When 3R-NbS₂ is calculated with r²SCAN+rVV10 (remark: may be too low, without LO-TO splitting), the highest phonon frequency is 404 cm-1. We ran r2SCAN meta-GGA on BaYAgO3 (space group P21/m) and found that its highest phonon frequency is 617 cm-1, its highest longitudinal phonon frequency at gamma is 615 cm-1, its mean phonon frequency is 247 cm-1, its Debye temperature of the mean phonon frequency is 473 K, its widest phonon gap is 0 cm-1 and its zero point energy is 45.9 meV/atom. We ran r2SCAN meta-GGA on SmCo3Ga2 (space group P6/mmm) and found that its highest phonon frequency is 286 cm-1, its mean phonon frequency is 160 cm-1, its Debye temperature of the mean phonon frequency is 307 K, its widest phonon gap is 0 cm-1, its zero point energy is 29.8 meV/atom and its isochoric specific heat at 298 K is 0.303 J/(g K). We ran r2SCAN meta-GGA on Ba3Sr2Si2N6 (space group C2/c) and found that its highest phonon frequency is 853 cm-1, its highest longitudinal phonon frequency at gamma is 853 cm-1, its mean phonon frequency is 329 cm-1, its Debye temperature of the mean phonon frequency is 631 K, its widest phonon gap is 52 cm-1 and its zero point energy is 61.2 meV/atom. We ran r²SCAN+rVV10 on barium silver phosphide (BaAgP) (space group P6₃/mmc) and found that its highest phonon frequency is 289 cm-1, its highest longitudinal phonon frequency at gamma is 261 cm-1, its mean phonon frequency is 132 cm-1, its Debye temperature of the mean phonon frequency is 252 K, its widest phonon gap is 6 cm-1 and its zero point energy is 24.5 meV/atom. We ran r²SCAN+rVV10 on RhTe₆I₃ (space group R-3c) and found that its highest phonon frequency is 202 cm-1, its mean phonon frequency is 106 cm-1, its Debye temperature of the mean phonon frequency is 202 K, its widest phonon gap is 21 cm-1, its zero point energy is 19.6 meV/atom and its isochoric specific heat at 298 K is 0.194 J/(g K). We ran r2SCAN meta-GGA on Na₂HPO₄ (space group P2₁/c) and found that its highest phonon frequency is 2772 cm-1, its highest longitudinal phonon frequency at gamma is 2772 cm-1, its mean phonon frequency is 570 cm-1, its Debye temperature of the mean phonon frequency is 1093 K, its widest phonon gap is 1157 cm-1 and its zero point energy is 106.0 meV/atom. When ordered Zr₀.₅Ti₀.₅N (space group R-3m) is calculated with r2SCAN meta-GGA, the highest phonon frequency is 557 cm-1, the mean phonon frequency is 355 cm-1, the Debye temperature of the mean phonon frequency is 680 K, the widest phonon gap is 180 cm-1, the zero point energy is 65.9 meV/atom and the isochoric specific heat at 298 K is 0.460 J/(g K).